Computed values

When the band of the O-H stretch of OH bonded to Ge (3 modes per cell) at the reacting site before the step O-H* + Hf(NEtMe)4 → O-Hf(NEtMe)3* + HNEtMe on Ge(100)-(2×1) surface made up of H–Ge–Ge–OH dimers with all OH groups on one side of the row (in-plane cell area of 1.3 nm²) is calculated with DFT-PBEsol (remark: not checked against measurements), the surface-normal component of the infrared intensity per cell is 51 km/mol.
When SiMe3(NMe2) adsorbed on amorphous SiO2 with 2.1 OSiMe3 and 2.1 OH per nm² (coverage 0.69 per nm², intact) is calculated with r²SCAN+rVV10 (remark: one small patch, and a learned potential made the glass; the surface is metastable, as it has a lower form), the sum of the net atomic Bader charges over the adsorbate is 0.07 e and the change in vacuum level on adsorption is -0.44 eV.
We ran DFT (r2SCAN) on Fe diffusion by exchange with a vacancy in titanium disilicide in Fddd, orthorhombic (on the Ti sublattice, in a pair with one Ti vacancy, cell setting with a < b < c) (remark: not checked against measurements) and found that its vacancy–solute binding energy, positive for attraction is 0.36 eV.
We ran ωB97M-V/SMD//B3LYP-D4 on the aqueous cleavage of the Si-H bond of SiH-H on an edge of a ten-atom cage cut from silicon and capped with H, as on a (100) face (a cluster model of silicon) by HF (3 additional explicit water molecules, 1 M etchant, associative mechanism) (remark: this method missed its lab check) and found that its ΔE_elec of the reactant complex vs. separated reactants is -22.3 kJ/mol, its electronic energy of the first saddle point (Si–F bond making with 2 H transfers) relative to the separated-reactant asymptote is 23.9 kJ/mol, its electronic energy of the adduct intermediate relative to the separated reactants is 21.6 kJ/mol, its ΔE_el(TS2, Si–H cleavage + H transfer) vs. separated reactants is 39.4 kJ/mol and its relative electronic energy of the product complex (separated reactants set to zero) is -55.4 kJ/mol.
When Cu in Fm-3m (under a constant hydrostatic pressure of 4 GPa, in tension along [111], other stresses relaxed, stress and strain counted from the hydrostatic state) is calculated with DFT (r2SCAN) (remark: past the first instability in r2SCAN), the spacing of the Cu-Cu neighbours stretched most by the load at 22.5% strain in tension is 2.873 Å, the spacing of the Cu-Cu neighbours stretched most by the load at 25% strain in tension is 2.917 Å, the spacing of the Cu-Cu neighbours stretched most by the load at 27.5% strain in tension is 2.961 Å and the spacing of the Cu-Cu neighbours stretched most by the load at 30% strain in tension is 3.005 Å.
We ran optB88-vdW//rev-vdW-DF2 on Ni(cyclo[CCHCHCHCH])Cp adsorbed on Ni(111) (remark: the same calculation in rev-vdW-DF2 missed its lab check) and found that its formation energy referenced to solid Ni and gas-phase CH4 and H2 is 9.90 eV.
When Hf in place of one Al atom 4.7 Å below the Al(111) surface is calculated with rev-vdW-DF2 (remark: this method missed its lab check on pure metals), the reaction energy ΔE for host + Hf(s) → Hf-substituted host + Al(s) is -1.14 eV.
When Si incorporated on the N sublattice in hexagonal gallium(III) nitride is calculated with r²SCAN with HSE06 band edges (remark: the host's gap may be too narrow; this method missed its lab check), the E(2+/+) - E_VBM is 0.73 eV, the E_CBM - E(2+/+) is 2.48 eV, the E(+/0) - E_VBM is 1.26 eV, the E_CBM - E(+/0) is 1.95 eV, the E(0/-) - E_VBM is 1.83 eV and the E_CBM - E(0/-) is 1.39 eV. Measurements on GaN (P63mc) find a defect level below the conduction band of 30.4 meV (for Si, donor, from 1s-2p transition at zero field, magneto-optical absorption), a defect level below the conduction band of 28.8 meV (for Si, donor, tentative impurity identification, optical measurements) and a defect level above the valence band of 224 meV (for Si, acceptor on N site, low concentration). Measurements on GaN (wurtzite, P63mc) find a defect level below the conduction band of 29 meV (for Si, donor, infrared spectroscopy) and a defect level above the valence band of 0.19 eV (for Si, deep acceptor, N site).
We ran harmonic transition-state theory on rev-vdW-DF2 on the TiSi(210) surface reaction SiClI2* → SiI2* + Cl* (Si-terminated slab, cell edges b < c < a) (remark: this method missed its lab check on barriers; only an estimate, as no saddle converged) and found that its log₁₀ of the forward rate constant k_f (s⁻¹) at 200 °C is 12.9, its log₁₀ of the forward rate constant k_f (s⁻¹) at 300 °C is 13.0 and its log₁₀ of the forward rate constant k_f (s⁻¹) at 400 °C is 13.0.
When the DEA reaction of an isolated Ta(NH2) molecule yielding Ta⁻ and neutral NH2 is calculated with B2GP-PLYP-D3(BJ)//ωB97X-D3(BJ) (remark: not checked against measurements; spin-contaminated; an atom's spin-orbit lowering may be too small), the thermochemical threshold E_th(0 K) is 4.11 eV.
When a 3-layer stack of WSi2N4 in AbBcBbA CaAbAaC AbBcBbA stacking (sites lettered from the bottom, anions in capitals) is calculated with HSE06 on r²SCAN+rVV10 geometries (remark: not checked against measurements), the fraction of the CBM state localized on layer 2 from the bottom is 0.00 % and the fraction of the CBM state localized on layer 3 from the bottom is 50 %.
We ran rev-vdW-DF2 on atomic O adsorbed on Ru(0001) precovered with 2.0 CH2CHCHCH2 per nm² (1.02 nm² cell) and found that its Bader net charge Q_ads is -0.89 e, its change in surface work function after adsorption is 0.09 eV and its highest harmonic wavenumber of the adsorbate is 452 cm^-1.